Relaxed structures from a DFT study of these cases:
- a 2-atom In cluster on bare C54-TiSi2(001)
- a single In adatom on bare C54-TiSi2(001)
- a 3-atom In cluster on bare C54-TiSi2(001)
- a 4-atom In cluster on bare C54-TiSi2(001)
- a 5-atom In cluster on bare C54-TiSi2(001)
- a 6-atom In cluster on bare C54-TiSi2(001)

They can include metastable forms and reference structures, such as a clean host or a free molecule. Learned potentials proposed many of the starting structures, and made any amorphous part.

A slab (InSi64Ti32), relaxed in r2SCAN+rVV10 with the first 48 atoms held:
97
Lattice="12.5473 0 0 -1.763 12.492 0 0 0 25" pbc="T T F"
Si 4.962 0.254 2
Ti 2.242 0.781 2
Si 12.07 1.307 2
Si 9.447 1.816 2
Ti 6.727 2.342 2
Si 4.008 2.869 2
Si 1.384 3.377 2
Ti 11.212 3.904 2
Si 8.493 4.43 2
Si 5.869 4.938 2
Ti 3.15 5.465 2
Si 0.43 5.992 2
Si 10.354 6.5 2
Ti 7.634 7.027 2
Si 4.915 7.553 2
Si 2.292 8.062 2
Ti -0.428 8.588 2
Si 9.4 9.115 2
Si 6.776 9.623 2
Ti 4.057 10.15 2
Si 1.338 10.676 2
Si -1.286 11.184 2
Ti 8.542 11.711 2
Si 5.822 12.238 2
Ti 0 0 4.127
Si 9.828 0.527 4.127
Si 7.204 1.035 4.127
Ti 4.485 1.562 4.127
Si 1.765 2.088 4.127
Si 11.689 2.596 4.127
Ti 8.97 3.123 4.127
Si 6.25 3.65 4.127
Si 3.627 4.158 4.127
Ti 0.907 4.684 4.127
Si 10.735 5.211 4.127
Si 8.111 5.719 4.127
Ti 5.392 6.246 4.127
Si 2.673 6.773 4.127
Si 0.049 7.281 4.127
Ti 9.877 7.807 4.127
Si 7.158 8.334 4.127
Si 4.534 8.842 4.127
Ti 1.814 9.369 4.127
Si -0.905 9.896 4.127
Si 9.019 10.404 4.127
Ti 6.299 10.93 4.127
Si 3.58 11.457 4.127
Si 0.956 11.965 4.127
Ti 2.709 3.13 6.24
Ti 8.085 9.363 6.24
Ti 4.502 12.485 6.231
Si 3.525 0.585 6.284
Si 0.903 1.089 6.271
Ti 10.753 1.552 6.326
Si 8.059 2.041 6.253
Si 5.423 2.541 6.292
Si -0.044 3.701 6.313
Si 9.888 4.169 6.303
Ti 7.185 4.673 6.342
Si 4.497 5.175 6.259
Si 1.862 5.665 6.286
Ti -0.883 6.253 6.261
Si 8.947 6.807 6.294
Si 6.302 7.305 6.26
Ti 3.604 7.815 6.346
Si 0.906 8.313 6.258
Si 10.823 8.814 6.276
Si 5.354 9.949 6.289
Si 2.718 10.453 6.251
Ti 0.026 10.943 6.342
Si 9.872 11.419 6.252
Si 7.248 11.909 6.283
Si 11.27 0.051 8.348
Ti 8.565 0.696 8.386
Ti 0.319 2.373 8.433
Si 10.15 2.964 8.444
Si 7.643 3.107 8.39
Ti 5.005 3.851 8.391
Ti 9.401 5.536 8.412
Si 6.684 6.199 8.378
Si 4.178 6.291 8.384
Ti 1.521 7.026 8.367
Si 11.227 7.551 8.393
Ti 5.762 8.631 8.386
Si 0.591 9.437 8.389
Si 3.103 9.375 8.382
Ti 10.413 10.118 8.401
Si 4.902 11.298 8.45
Ti 2.179 11.78 8.386
Si -0.512 12.451 8.39
Si 5.858 1.169 8.456
Si 3.087 1.941 8.452
Si 2.243 4.317 8.464
Si -0.343 5.123 8.496
Si 8.495 8.201 8.482
Si 7.673 10.539 8.462
In 11.15 3.993 10.722

A slab (InSi64Ti32, net moment 0.9 μB), relaxed in r2SCAN+rVV10 with the first 48 atoms held:
97
Lattice="12.5473 0 0 -1.763 12.492 0 0 0 25" pbc="T T F"
Si 4.962 0.254 2
Ti 2.242 0.781 2
Si 12.07 1.307 2
Si 9.447 1.816 2
Ti 6.727 2.342 2
Si 4.008 2.869 2
Si 1.384 3.377 2
Ti 11.212 3.904 2
Si 8.493 4.43 2
Si 5.869 4.938 2
Ti 3.15 5.465 2
Si 0.43 5.992 2
Si 10.354 6.5 2
Ti 7.634 7.027 2
Si 4.915 7.553 2
Si 2.292 8.062 2
Ti -0.428 8.588 2
Si 9.4 9.115 2
Si 6.776 9.623 2
Ti 4.057 10.15 2
Si 1.338 10.676 2
Si -1.286 11.184 2
Ti 8.542 11.711 2
Si 5.822 12.238 2
Ti 0 0 4.127
Si 9.828 0.527 4.127
Si 7.204 1.035 4.127
Ti 4.485 1.562 4.127
Si 1.765 2.088 4.127
Si 11.689 2.596 4.127
Ti 8.97 3.123 4.127
Si 6.25 3.65 4.127
Si 3.627 4.158 4.127
Ti 0.907 4.684 4.127
Si 10.735 5.211 4.127
Si 8.111 5.719 4.127
Ti 5.392 6.246 4.127
Si 2.673 6.773 4.127
Si 0.049 7.281 4.127
Ti 9.877 7.807 4.127
Si 7.158 8.334 4.127
Si 4.534 8.842 4.127
Ti 1.814 9.369 4.127
Si -0.905 9.896 4.127
Si 9.019 10.404 4.127
Ti 6.299 10.93 4.127
Si 3.58 11.457 4.127
Si 0.956 11.965 4.127
Ti 8.077 9.373 6.238
Ti 4.522 12.487 6.238
Si 3.55 0.559 6.272
Si 0.902 1.073 6.27
Ti 10.753 1.562 6.343
Si 8.07 2.042 6.253
Si 5.428 2.531 6.28
Ti 2.698 3.12 6.267
Si -0.036 3.699 6.312
Si 9.873 4.178 6.254
Si 4.488 5.191 6.254
Si 1.851 5.67 6.312
Ti -0.883 6.249 6.267
Si 8.933 6.838 6.279
Si 6.292 7.327 6.254
Ti 3.609 7.807 6.342
Si 0.912 8.296 6.27
Si 10.812 8.809 6.272
Si 5.348 9.946 6.289
Si 2.728 10.437 6.256
Ti 0.026 10.93 6.347
Si 9.871 11.423 6.255
Si 7.251 11.915 6.289
Ti 7.181 4.684 6.351
Si 11.286 0.05 8.374
Ti 8.599 0.724 8.39
Si 3.246 1.847 8.387
Ti 0.432 2.394 8.412
Si 7.727 3.14 8.38
Si 10.225 3.094 8.394
Ti 5.081 3.873 8.36
Ti 9.28 5.496 8.36
Si 6.633 6.229 8.38
Si 4.135 6.274 8.394
Ti 1.381 6.974 8.412
Si 11.114 7.52 8.388
Ti 5.762 8.646 8.391
Si 3.075 9.317 8.374
Si 0.557 9.426 8.395
Ti 10.403 10.114 8.397
Ti 2.198 11.746 8.397
Si -0.505 12.436 8.395
Si 5.862 1.185 8.457
Si 2.359 4.34 8.498
Si -0.547 5.029 8.499
Si 8.5 8.184 8.458
Si 7.674 10.537 8.466
Si 4.927 11.324 8.466
In 0.905 4.68 10.761

A slab (InSi64Ti32, net moment 1.3 μB), relaxed in r2SCAN+rVV10 with the first 48 atoms held:
97
Lattice="12.5473 0 0 -1.763 12.492 0 0 0 25" pbc="T T F"
Si 4.962 0.254 2
Ti 2.242 0.781 2
Si 12.07 1.307 2
Si 9.447 1.816 2
Ti 6.727 2.342 2
Si 4.008 2.869 2
Si 1.384 3.377 2
Ti 11.212 3.904 2
Si 8.493 4.43 2
Si 5.869 4.938 2
Ti 3.15 5.465 2
Si 0.43 5.992 2
Si 10.354 6.5 2
Ti 7.634 7.027 2
Si 4.915 7.553 2
Si 2.292 8.062 2
Ti -0.428 8.588 2
Si 9.4 9.115 2
Si 6.776 9.623 2
Ti 4.057 10.15 2
Si 1.338 10.676 2
Si -1.286 11.184 2
Ti 8.542 11.711 2
Si 5.822 12.238 2
Ti 0 0 4.127
Si 9.828 0.527 4.127
Si 7.204 1.035 4.127
Ti 4.485 1.562 4.127
Si 1.765 2.088 4.127
Si 11.689 2.596 4.127
Ti 8.97 3.123 4.127
Si 6.25 3.65 4.127
Si 3.627 4.158 4.127
Ti 0.907 4.684 4.127
Si 10.735 5.211 4.127
Si 8.111 5.719 4.127
Ti 5.392 6.246 4.127
Si 2.673 6.773 4.127
Si 0.049 7.281 4.127
Ti 9.877 7.807 4.127
Si 7.158 8.334 4.127
Si 4.534 8.842 4.127
Ti 1.814 9.369 4.127
Si -0.905 9.896 4.127
Si 9.019 10.404 4.127
Ti 6.299 10.93 4.127
Si 3.58 11.457 4.127
Si 0.956 11.965 4.127
Ti 6.264 0.017 6.235
Ti 10.756 1.55 6.229
Ti 2.713 3.116 6.224
Si 10.851 8.921 6.245
Ti -0.007 10.972 6.242
Si 3.524 0.567 6.277
Si 0.959 1.02 6.273
Si 8.054 2.038 6.253
Si 5.439 2.554 6.266
Si 0.007 3.622 6.252
Si 9.946 4.096 6.303
Si 4.486 5.172 6.252
Si 1.831 5.672 6.326
Si 8.885 6.763 6.28
Si 6.324 7.313 6.304
Ti 3.571 7.82 6.347
Ti 8.096 9.346 6.324
Si 5.341 9.947 6.271
Si 2.693 10.491 6.256
Si 9.812 11.494 6.271
Si 7.243 11.924 6.251
Ti 7.216 4.668 6.365
Ti 11.659 6.282 6.41
Si 0.845 8.404 6.385
Si 10.061 7.804 8.174
Si 11.283 0.362 8.404
Ti 8.552 0.69 8.376
Si 5.862 1.292 8.4
Si 3.209 1.933 8.398
Ti 0.542 2.308 8.416
Si 7.751 3.129 8.391
Ti 5.065 3.862 8.367
Si -0.484 4.59 8.432
Ti 9.375 5.343 8.419
Si 4.141 6.226 8.402
Si 6.659 6.234 8.429
Ti 1.532 7.043 8.424
Ti 5.466 8.574 8.385
Si 2.879 9.375 8.386
Ti 10.257 10.323 8.438
Si 7.323 10.63 8.368
Si 4.857 11.228 8.403
Ti 2.24 11.836 8.435
Si -0.441 12.227 8.4
Si 10.322 2.737 8.456
Si 2.335 4.318 8.455
Si 0.364 9.812 8.543
Si -0.856 6.616 9.373
In 8.046 8.405 9.849

A slab (InSi64Ti32), relaxed in RPBE with the first 48 atoms held:
97
Lattice="12.5473 0 0 -1.763 12.492 0 0 0 25" pbc="T T F"
Si 4.962 0.254 2
Ti 2.242 0.781 2
Si 12.07 1.307 2
Si 9.447 1.816 2
Ti 6.727 2.342 2
Si 4.008 2.869 2
Si 1.384 3.377 2
Ti 11.212 3.904 2
Si 8.493 4.43 2
Si 5.869 4.938 2
Ti 3.15 5.465 2
Si 0.43 5.992 2
Si 10.354 6.5 2
Ti 7.634 7.027 2
Si 4.915 7.553 2
Si 2.292 8.062 2
Ti -0.428 8.588 2
Si 9.4 9.115 2
Si 6.776 9.623 2
Ti 4.057 10.15 2
Si 1.338 10.676 2
Si -1.286 11.184 2
Ti 8.542 11.711 2
Si 5.822 12.238 2
Ti 0 0 4.127
Si 9.828 0.527 4.127
Si 7.204 1.035 4.127
Ti 4.485 1.562 4.127
Si 1.765 2.088 4.127
Si 11.689 2.596 4.127
Ti 8.97 3.123 4.127
Si 6.25 3.65 4.127
Si 3.627 4.158 4.127
Ti 0.907 4.684 4.127
Si 10.735 5.211 4.127
Si 8.111 5.719 4.127
Ti 5.392 6.246 4.127
Si 2.673 6.773 4.127
Si 0.049 7.281 4.127
Ti 9.877 7.807 4.127
Si 7.158 8.334 4.127
Si 4.534 8.842 4.127
Ti 1.814 9.369 4.127
Si -0.905 9.896 4.127
Si 9.019 10.404 4.127
Ti 6.299 10.93 4.127
Si 3.58 11.457 4.127
Si 0.956 11.965 4.127
Si 3.531 0.572 6.321
Si 0.919 1.071 6.311
Ti 10.757 1.555 6.339
Si 8.047 2.056 6.301
Si 5.429 2.55 6.327
Ti 2.707 3.129 6.283
Si 9.895 4.155 6.346
Si 4.484 5.189 6.3
Si 1.857 5.675 6.33
Ti 11.663 6.251 6.301
Si 8.942 6.804 6.33
Si 6.31 7.3 6.299
Si 0.892 8.322 6.302
Si 10.82 8.82 6.317
Ti 8.083 9.364 6.282
Si 5.353 9.937 6.326
Si 2.73 10.436 6.296
Si 9.858 11.436 6.297
Si 7.247 11.922 6.323
Ti 4.506 12.486 6.276
Si -0.042 3.692 6.356
Ti 7.185 4.674 6.362
Ti 3.602 7.814 6.355
Ti 0.025 10.94 6.354
Si 11.257 0.115 8.422
Si 6.67 6.16 8.442
Si 4.133 6.331 8.448
Si 3.099 9.308 8.449
Ti 8.55 0.708 8.475
Si 5.838 1.215 8.505
Si 3.142 1.906 8.501
Ti 0.377 2.363 8.513
Si 10.235 2.918 8.533
Si 7.701 3.18 8.467
Ti 5.015 3.869 8.471
Si 2.258 4.344 8.529
Ti 9.375 5.516 8.485
Ti 1.474 7.026 8.461
Si 11.198 7.544 8.47
Si 8.512 8.166 8.531
Ti 5.767 8.619 8.472
Si 0.558 9.482 8.458
Ti 10.391 10.131 8.481
Si 7.641 10.564 8.516
Si 4.923 11.268 8.505
Ti 2.196 11.761 8.472
Si -0.5 12.391 8.457
Si -0.415 5.099 8.575
In 11.145 3.979 10.941

A slab (InSi64Ti32), relaxed in PBEsol with the first 48 atoms held:
97
Lattice="12.5473 0 0 -1.763 12.492 0 0 0 25" pbc="T T F"
Si 4.962 0.254 2
Ti 2.242 0.781 2
Si 12.07 1.307 2
Si 9.447 1.816 2
Ti 6.727 2.342 2
Si 4.008 2.869 2
Si 1.384 3.377 2
Ti 11.212 3.904 2
Si 8.493 4.43 2
Si 5.869 4.938 2
Ti 3.15 5.465 2
Si 0.43 5.992 2
Si 10.354 6.5 2
Ti 7.634 7.027 2
Si 4.915 7.553 2
Si 2.292 8.062 2
Ti -0.428 8.588 2
Si 9.4 9.115 2
Si 6.776 9.623 2
Ti 4.057 10.15 2
Si 1.338 10.676 2
Si -1.286 11.184 2
Ti 8.542 11.711 2
Si 5.822 12.238 2
Ti 0 0 4.127
Si 9.828 0.527 4.127
Si 7.204 1.035 4.127
Ti 4.485 1.562 4.127
Si 1.765 2.088 4.127
Si 11.689 2.596 4.127
Ti 8.97 3.123 4.127
Si 6.25 3.65 4.127
Si 3.627 4.158 4.127
Ti 0.907 4.684 4.127
Si 10.735 5.211 4.127
Si 8.111 5.719 4.127
Ti 5.392 6.246 4.127
Si 2.673 6.773 4.127
Si 0.049 7.281 4.127
Ti 9.877 7.807 4.127
Si 7.158 8.334 4.127
Si 4.534 8.842 4.127
Ti 1.814 9.369 4.127
Si -0.905 9.896 4.127
Si 9.019 10.404 4.127
Ti 6.299 10.93 4.127
Si 3.58 11.457 4.127
Si 0.956 11.965 4.127
Ti 8.084 9.366 6.247
Si 2.718 10.441 6.248
Ti 4.505 12.484 6.241
Si 3.539 0.565 6.274
Si 0.904 1.079 6.265
Ti 10.755 1.551 6.297
Si 8.059 2.052 6.253
Si 5.419 2.556 6.281
Ti 2.709 3.129 6.253
Si -0.033 3.687 6.307
Si 9.883 4.16 6.298
Ti 7.184 4.673 6.326
Si 4.499 5.181 6.253
Si 1.85 5.681 6.278
Ti -0.884 6.256 6.264
Si 8.953 6.797 6.289
Si 6.299 7.302 6.253
Ti 3.603 7.814 6.323
Si 0.907 8.317 6.253
Si 10.808 8.831 6.267
Si 5.363 9.93 6.279
Ti 0.024 10.941 6.322
Si 9.869 11.434 6.252
Si 7.237 11.928 6.279
Si 11.245 0.113 8.344
Ti 8.53 0.719 8.388
Si 5.821 1.239 8.41
Si 3.153 1.868 8.406
Ti 0.374 2.36 8.428
Si 10.227 2.907 8.425
Si 7.679 3.177 8.378
Ti 4.992 3.87 8.384
Si 2.229 4.384 8.431
Ti 9.414 5.512 8.409
Si 6.688 6.158 8.358
Si 4.134 6.326 8.361
Ti 1.469 7.031 8.366
Si 11.189 7.58 8.376
Si 8.527 8.139 8.434
Ti 5.787 8.611 8.384
Si 3.11 9.312 8.361
Si 0.555 9.473 8.37
Ti 10.374 10.137 8.389
Si 7.619 10.595 8.419
Si 4.948 11.238 8.411
Ti 2.214 11.753 8.383
Si -0.495 12.402 8.37
Si -0.371 5.061 8.456
In 11.152 3.978 10.715

A slab (In2Si64Ti32), relaxed in r2SCAN+rVV10 with the first 48 atoms held:
98
Lattice="12.5473 0 0 -1.763 12.492 0 0 0 25" pbc="T T F"
Si 4.962 0.254 2
Ti 2.242 0.781 2
Si 12.07 1.307 2
Si 9.447 1.816 2
Ti 6.727 2.342 2
Si 4.008 2.869 2
Si 1.384 3.377 2
Ti 11.212 3.904 2
Si 8.493 4.43 2
Si 5.869 4.938 2
Ti 3.15 5.465 2
Si 0.43 5.992 2
Si 10.354 6.5 2
Ti 7.634 7.027 2
Si 4.915 7.553 2
Si 2.292 8.062 2
Ti -0.428 8.588 2
Si 9.4 9.115 2
Si 6.776 9.623 2
Ti 4.057 10.15 2
Si 1.338 10.676 2
Si -1.286 11.184 2
Ti 8.542 11.711 2
Si 5.822 12.238 2
Ti 0 0 4.127
Si 9.828 0.527 4.127
Si 7.204 1.035 4.127
Ti 4.485 1.562 4.127
Si 1.765 2.088 4.127
Si 11.689 2.596 4.127
Ti 8.97 3.123 4.127
Si 6.25 3.65 4.127
Si 3.627 4.158 4.127
Ti 0.907 4.684 4.127
Si 10.735 5.211 4.127
Si 8.111 5.719 4.127
Ti 5.392 6.246 4.127
Si 2.673 6.773 4.127
Si 0.049 7.281 4.127
Ti 9.877 7.807 4.127
Si 7.158 8.334 4.127
Si 4.534 8.842 4.127
Ti 1.814 9.369 4.127
Si -0.905 9.896 4.127
Si 9.019 10.404 4.127
Ti 6.299 10.93 4.127
Si 3.58 11.457 4.127
Si 0.956 11.965 4.127
Si 8.058 2.029 6.248
Si 4.501 5.184 6.246
Ti 8.077 9.367 6.235
Ti 4.506 12.483 6.229
Si 3.531 0.577 6.268
Si 0.903 1.094 6.274
Ti 10.755 1.547 6.304
Si 5.428 2.536 6.278
Ti 2.708 3.124 6.261
Si -0.043 3.698 6.326
Si 9.888 4.141 6.312
Ti 7.186 4.673 6.342
Si 1.858 5.668 6.319
Ti 11.659 6.26 6.269
Si 8.945 6.81 6.295
Si 6.299 7.313 6.255
Ti 3.609 7.816 6.334
Si 0.908 8.306 6.264
Si 10.814 8.817 6.274
Si 5.35 9.945 6.287
Si 2.718 10.442 6.25
Si 9.861 11.435 6.256
Si 7.246 11.918 6.284
Ti 0.019 10.944 6.351
Si 11.24 0.088 8.356
Ti 8.54 0.683 8.4
Si 5.85 1.195 8.433
Si 3.239 1.865 8.403
Si 7.724 3.119 8.366
Ti 5.082 3.879 8.367
Ti 9.322 5.483 8.419
Si 6.644 6.21 8.374
Si 4.135 6.268 8.368
Ti 1.483 7.027 8.414
Si 11.123 7.567 8.397
Si 8.506 8.17 8.447
Ti 5.774 8.642 8.384
Si 0.57 9.435 8.383
Si 3.097 9.354 8.376
Ti 10.398 10.136 8.396
Si 4.875 11.293 8.446
Ti 2.174 11.762 8.379
Si -0.533 12.461 8.393
Ti 0.378 2.401 8.456
Si 10.203 2.882 8.463
Si 2.37 4.289 8.526
Si -0.457 5.131 8.481
Si 7.682 10.543 8.452
In 10.852 4.134 10.738
In 1.108 5.111 10.78

A slab (In2Si64Ti32), relaxed in r2SCAN+rVV10 with the first 48 atoms held:
98
Lattice="12.5473 0 0 -1.763 12.492 0 0 0 25" pbc="T T F"
Si 4.962 0.254 2
Ti 2.242 0.781 2
Si 12.07 1.307 2
Si 9.447 1.816 2
Ti 6.727 2.342 2
Si 4.008 2.869 2
Si 1.384 3.377 2
Ti 11.212 3.904 2
Si 8.493 4.43 2
Si 5.869 4.938 2
Ti 3.15 5.465 2
Si 0.43 5.992 2
Si 10.354 6.5 2
Ti 7.634 7.027 2
Si 4.915 7.553 2
Si 2.292 8.062 2
Ti -0.428 8.588 2
Si 9.4 9.115 2
Si 6.776 9.623 2
Ti 4.057 10.15 2
Si 1.338 10.676 2
Si -1.286 11.184 2
Ti 8.542 11.711 2
Si 5.822 12.238 2
Ti 0 0 4.127
Si 9.828 0.527 4.127
Si 7.204 1.035 4.127
Ti 4.485 1.562 4.127
Si 1.765 2.088 4.127
Si 11.689 2.596 4.127
Ti 8.97 3.123 4.127
Si 6.25 3.65 4.127
Si 3.627 4.158 4.127
Ti 0.907 4.684 4.127
Si 10.735 5.211 4.127
Si 8.111 5.719 4.127
Ti 5.392 6.246 4.127
Si 2.673 6.773 4.127
Si 0.049 7.281 4.127
Ti 9.877 7.807 4.127
Si 7.158 8.334 4.127
Si 4.534 8.842 4.127
Ti 1.814 9.369 4.127
Si -0.905 9.896 4.127
Si 9.019 10.404 4.127
Ti 6.299 10.93 4.127
Si 3.58 11.457 4.127
Si 0.956 11.965 4.127
Ti 6.278 0.01 6.229
Ti 2.707 3.125 6.235
Si 6.283 7.309 6.245
Si 2.725 10.463 6.249
Si 3.538 0.574 6.284
Si 0.923 1.057 6.256
Si 8.066 2.051 6.251
Si 5.434 2.547 6.287
Si -0.031 3.674 6.274
Si 9.877 4.185 6.264
Ti 7.175 4.676 6.334
Si 4.485 5.179 6.255
Si 1.838 5.682 6.295
Ti -0.875 6.232 6.271
Si 8.927 6.823 6.317
Ti 3.598 7.819 6.342
Si 0.895 8.352 6.315
Si 10.827 8.795 6.323
Ti 8.075 9.368 6.261
Si 5.357 9.956 6.279
Ti 0.028 10.945 6.304
Si 9.88 11.398 6.272
Si 7.253 11.916 6.268
Ti 10.765 1.548 6.351
Si 11.314 0.03 8.391
Ti 8.607 0.731 8.379
Si 5.908 1.204 8.444
Si 3.103 1.944 8.448
Ti 0.386 2.354 8.396
Si 7.684 3.138 8.378
Si 10.214 3.056 8.383
Ti 5.009 3.851 8.384
Si 2.277 4.317 8.45
Si -0.334 4.925 8.395
Ti 9.299 5.465 8.414
Si 6.644 6.221 8.365
Si 4.135 6.282 8.374
Ti 1.459 7.006 8.42
Ti 5.708 8.614 8.367
Si 3.066 9.375 8.368
Si 7.549 10.631 8.4
Si 4.928 11.3 8.435
Ti 2.246 11.811 8.4
Si -0.456 12.403 8.354
Si 11.227 7.365 8.483
Si 8.433 8.194 8.511
Si 0.586 9.613 8.469
Ti 10.409 10.092 8.454
In -0.075 8.36 10.731
In 9.669 7.385 10.786

A slab (In2Si64Ti32, net moment 1.2 μB), relaxed in r2SCAN+rVV10 with the first 48 atoms held:
98
Lattice="12.5473 0 0 -1.763 12.492 0 0 0 25" pbc="T T F"
Si 4.962 0.254 2
Ti 2.242 0.781 2
Si 12.07 1.307 2
Si 9.447 1.816 2
Ti 6.727 2.342 2
Si 4.008 2.869 2
Si 1.384 3.377 2
Ti 11.212 3.904 2
Si 8.493 4.43 2
Si 5.869 4.938 2
Ti 3.15 5.465 2
Si 0.43 5.992 2
Si 10.354 6.5 2
Ti 7.634 7.027 2
Si 4.915 7.553 2
Si 2.292 8.062 2
Ti -0.428 8.588 2
Si 9.4 9.115 2
Si 6.776 9.623 2
Ti 4.057 10.15 2
Si 1.338 10.676 2
Si -1.286 11.184 2
Ti 8.542 11.711 2
Si 5.822 12.238 2
Ti 0 0 4.127
Si 9.828 0.527 4.127
Si 7.204 1.035 4.127
Ti 4.485 1.562 4.127
Si 1.765 2.088 4.127
Si 11.689 2.596 4.127
Ti 8.97 3.123 4.127
Si 6.25 3.65 4.127
Si 3.627 4.158 4.127
Ti 0.907 4.684 4.127
Si 10.735 5.211 4.127
Si 8.111 5.719 4.127
Ti 5.392 6.246 4.127
Si 2.673 6.773 4.127
Si 0.049 7.281 4.127
Ti 9.877 7.807 4.127
Si 7.158 8.334 4.127
Si 4.534 8.842 4.127
Ti 1.814 9.369 4.127
Si -0.905 9.896 4.127
Si 9.019 10.404 4.127
Ti 6.299 10.93 4.127
Si 3.58 11.457 4.127
Si 0.956 11.965 4.127
Ti 2.689 3.135 6.23
Ti 7.179 4.681 6.237
Ti -0.87 6.247 6.22
Si 7.278 12.032 6.249
Si 3.542 0.578 6.281
Si 0.88 1.119 6.251
Ti 10.726 1.598 6.27
Si 8.002 2.137 6.257
Si 5.435 2.55 6.261
Si -0.043 3.695 6.28
Si 9.918 4.165 6.258
Si 4.482 5.155 6.257
Si 1.861 5.673 6.266
Si 8.964 6.759 6.251
Si 6.36 7.219 6.306
Si 0.903 8.3 6.251
Si 10.801 8.798 6.333
Si 5.312 9.872 6.266
Si 2.745 10.43 6.298
Ti -0.004 10.942 6.339
Ti 4.53 12.459 6.338
Ti 3.627 7.786 6.364
Ti 8.07 9.407 6.41
Si 9.82 11.502 6.363
Si 6.467 10.944 8.191
Si 1.152 0.026 8.385
Ti 8.446 0.985 8.393
Si 5.511 1.234 8.389
Si 3.054 1.886 8.415
Ti 0.432 2.47 8.42
Si 10.262 2.945 8.36
Si 7.738 3.539 8.448
Ti 4.998 3.805 8.38
Si 2.31 4.399 8.406
Si -0.359 5.064 8.39
Ti 9.531 5.465 8.409
Si 4.175 6.234 8.397
Ti 1.494 6.984 8.353
Si 11.31 7.449 8.448
Ti 5.788 8.488 8.413
Si 0.543 9.348 8.411
Si 3.049 9.337 8.406
Ti 10.503 10.185 8.432
Ti 1.897 11.688 8.394
Si 11.205 0.353 8.481
Si 6.762 5.867 8.475
Si 8.471 7.72 8.456
Si 8.09 9.711 9.388
In 4.428 11.455 9.915
In 7.81 12.056 10.721

A slab (In2Si64Ti32), relaxed in r2SCAN+rVV10 with the first 48 atoms held:
98
Lattice="12.5473 0 0 -1.763 12.492 0 0 0 25" pbc="T T F"
Si 4.962 0.254 2
Ti 2.242 0.781 2
Si 12.07 1.307 2
Si 9.447 1.816 2
Ti 6.727 2.342 2
Si 4.008 2.869 2
Si 1.384 3.377 2
Ti 11.212 3.904 2
Si 8.493 4.43 2
Si 5.869 4.938 2
Ti 3.15 5.465 2
Si 0.43 5.992 2
Si 10.354 6.5 2
Ti 7.634 7.027 2
Si 4.915 7.553 2
Si 2.292 8.062 2
Ti -0.428 8.588 2
Si 9.4 9.115 2
Si 6.776 9.623 2
Ti 4.057 10.15 2
Si 1.338 10.676 2
Si -1.286 11.184 2
Ti 8.542 11.711 2
Si 5.822 12.238 2
Ti 0 0 4.127
Si 9.828 0.527 4.127
Si 7.204 1.035 4.127
Ti 4.485 1.562 4.127
Si 1.765 2.088 4.127
Si 11.689 2.596 4.127
Ti 8.97 3.123 4.127
Si 6.25 3.65 4.127
Si 3.627 4.158 4.127
Ti 0.907 4.684 4.127
Si 10.735 5.211 4.127
Si 8.111 5.719 4.127
Ti 5.392 6.246 4.127
Si 2.673 6.773 4.127
Si 0.049 7.281 4.127
Ti 9.877 7.807 4.127
Si 7.158 8.334 4.127
Si 4.534 8.842 4.127
Ti 1.814 9.369 4.127
Si -0.905 9.896 4.127
Si 9.019 10.404 4.127
Ti 6.299 10.93 4.127
Si 3.58 11.457 4.127
Si 0.956 11.965 4.127
Ti 8.093 9.372 6.227
Ti 4.505 12.49 6.226
Si 3.541 0.583 6.292
Si 0.911 1.069 6.26
Ti 10.76 1.55 6.323
Si 8.049 2.067 6.264
Si 5.451 2.553 6.318
Ti 2.699 3.125 6.253
Si -0.047 3.704 6.296
Si 9.875 4.191 6.283
Ti 7.181 4.684 6.349
Si 4.486 5.179 6.283
Si 1.861 5.665 6.295
Ti 11.662 6.244 6.253
Si 8.911 6.816 6.318
Si 6.312 7.303 6.264
Ti 3.601 7.819 6.323
Si 0.903 8.3 6.26
Si 10.821 8.786 6.292
Si 5.349 9.954 6.272
Si 2.712 10.449 6.259
Ti 0.026 10.93 6.343
Si 9.887 11.412 6.259
Si 7.249 11.907 6.272
Si 11.288 0.038 8.378
Ti 8.623 0.73 8.362
Ti 0.352 2.378 8.398
Si 10.216 3.011 8.375
Si 4.147 6.359 8.375
Ti 1.463 6.991 8.398
Ti 5.739 8.64 8.362
Si 3.072 9.331 8.378
Si 0.554 9.409 8.383
Ti 10.403 10.089 8.392
Si 7.64 10.555 8.438
Si 4.958 11.307 8.438
Ti 2.195 11.771 8.392
Si -0.505 12.451 8.383
Si 5.912 1.162 8.453
Si 3.108 1.931 8.476
Si 7.695 3.164 8.465
Ti 5.02 3.872 8.474
Si 2.241 4.301 8.468
Si -0.428 5.068 8.468
Ti 9.34 5.497 8.474
Si 6.667 6.207 8.465
Si 11.253 7.438 8.476
Si 8.449 8.207 8.453
In 7.178 4.684 10.567
In 7.162 4.693 13.42
